Crystal; Space group; Case; Method; Remark; ¹⁷⁷Hf isotropic hyperfine parameter a_iso [MHz]; Axial part (A∥ − A_iso)/2 of the ¹⁷⁷Hf hyperfine tensor [MHz]
hafnia (HfO2); Pca2_1, No. 29; Si_Hf-Zr_Hf, charge -1, spin 1/2, about C1 symmetry, nucleus: Hf with 7 O at 2.11 to 2.25 Å, 3.28 Å from the atom with the most spin; DD-PBE0 on HSE06 geometries; "the electron may be partly the host's own; the isotropic part lacks core polarization"; 11.0; 0.81
HfZrO4; Pc; La on Hf's site next to Y on Zr's site, polar orthorhombic phase, Hf and Zr in alternate (001) planes, charge -1, spin 1/2, about C1 symmetry, nucleus: Hf with 7 O at 2.07 to 2.20 Å, 2.13 Å from the atom with the most spin; PBEsol on HSE06 geometries; "this charge is never the stable one; the defect's images may have set the spin's place; the isotropic part lacks core polarization"; -13.1; -0.34